At the DFT-HSE06 level, an In vacancy near the interface of Al2O3 on In-terminated InP(001) (9.4 Å into the InP from interface 2, the lower cation-terminated (001) face of InP against Al2O3, at a site bonded to 4 P) (remark: one site in one model) shows a net spin moment (charge state -3) of 0.00 μB and a shortest distance across the vacancy, P-P (charge state -3) of 3.67 Å. At the DFT-HSE06 level, the B_Si–H complex near the interface between SiO2 and the polar faces of 4H-SiC (3.7 Å inside 4H-SiC from interface 1, SiO2/4H-SiC on the (0001) Si face) (remark: one site in one model) shows a net spin moment (charge state -1) of 1 μB and a largest Hirshfeld spin of one atom, on B (charge state -1) of 0.18 μB. According to DFT-HSE06, C_O + H near the interface of amorphous SiO2 on amorphous InGaZnO4 (at a depth of 2.2 Å in amorphous InGaZnO4 from interface 2) (remark: one site in one model) has a net spin moment (charge state -1) of 0.00 μB. According to DFT-HSE06, a regular Si atom (as a self-trapping site) near the interface of amorphous HfO2 on amorphous SiO2 (2.2 Å into the amorphous SiO2 from interface 1, at a site bonded to 4 O) (remark: one site in one model) has a net spin moment (charge state 0) of 0.00 μB. According to DFT-HSE06, a gallium vacancy near the interface of SiO2 with the (1-100) surface of GaN (3.4 Å deep in GaN, measured from interface 2, 4-fold coordinated by N) (remark: one site in one model; the defect moves or rebonds away from this site) has a net spin moment (charge state +4) of 1 μB, a shortest distance across the vacancy, N-N (charge state +4) of 1.10 Å and a largest Hirshfeld spin of one atom, on N (charge state +4) of 0.75 μB. At the DFT-HSE06 level, In on the As site near the interface of HfO2 on In-terminated InAs(001) (at 8.2 Å into InAs off interface 1, the cation-terminated InAs (001) upper face bordering HfO2, with bonds to 4 In) (remark: one site in one model; its depth differs with its charge) shows a net spin moment (charge state +4) of 0.00 μB, a length of the In atom's shortest bond, to As (charge state +4) of 2.883 Å and an intrinsic atomic orbital (IAO) charge of the In atom (charge state +4) of 0.22 e. At the DFT-HSE06 level, Si substituting for Sn in free-standing monolayer SnO (remark: the same atoms are lower as another defect; such sites, shapes and spins missed their lab check) shows a net spin moment (charge +2) of 0.0 μB, a distance from the Si atom to its nearest neighbour, O (charge +2) of 1.63 Å, a Bader charge of the Si atom (charge +2) of 3.28 e, a net spin moment (charge +1) of 1 μB, a distance from the Si atom to its nearest neighbour, O (charge +1) of 1.59 Å and a Bader charge of the Si atom (charge +1) of 3.28 e. At the HSE06+D3(BJ) level, interstitial H near the interface of amorphous Al2O3 on monolayer MoS2 (2.4 Å into the amorphous Al2O3 from interface 1, bonded to 1 O at charge +1, bonded to 1 H at charge -1) (remark: one site in one model) shows a net spin moment (charge state 0) of 1 μB, an intrinsic atomic orbital (IAO) charge of the H atom (charge state 0) of 0.06 e and a largest Hirshfeld spin of one atom, on H (charge state 0) of 0.72 μB. At the DFT-HSE06 level, a near-interface titanium interstitial in SiO2/Si(001) model 2 (1.0 Å into the Si from interface 1, bonded to 3 O + 1 Si at charge +2, bonded to 3 O + 1 Si at charge -1) (remark: one site in one model) shows a net spin moment (charge state +1) of 1 μB, a length of the Ti atom's shortest bond, to O (charge state +1) of 1.747 Å, an intrinsic atomic orbital (IAO) charge of the Ti atom (charge state +1) of 1.23 e and a largest Hirshfeld spin of one atom, on Ti (charge state +1) of 0.95 μB. According to DFT-HSE06, a V_N–H pair near the Si3N4/Al0.25Ga0.75N heterointerface on the polar faces (1.2 Å into amorphous Si3N4 from interface 1 (metal-polar Al0.25Ga0.75N(0001)/Si3N4)) (remark: one site in one model; the passivant doesn't stay bonded at the defect; its depth differs with its charge) has a net spin moment (charge state +4) of 0.00 μB, a length of the H atom's shortest bond, to N (charge state +4) of 1.013 Å and an intrinsic atomic orbital (IAO) charge of the H atom (charge state +4) of 0.28 e. According to DFT-HSE06, an extra oxygen atom in an interstitial position near the boundary between Al2O3 (amorphous) and In2O3(001) (bixbyite) (0.0 Å into the amorphous Al2O3 from interface 2, bonded to 2 Al + 1 O at charge +2, bonded to 4 In at charge -2) (remark: one site in one model) has a net spin moment (charge state +2) of 0.00 μB, a length of the O atom's shortest bond, to O (charge state +2) of 1.468 Å and an intrinsic atomic orbital (IAO) charge of the O atom (charge state +2) of -0.44 e. At the DFT-HSE06 level, an O vacancy near the interface of amorphous Al2O3 on β-Ga2O3(-201) (1.1 Å into the amorphous Al2O3 from interface 1, at a site bonded to 3 Al) (remark: one site in one model) shows a net spin moment (charge state 0) of 0.00 μB and a shortest distance across the vacancy, Al-Al (charge state 0) of 2.87 Å.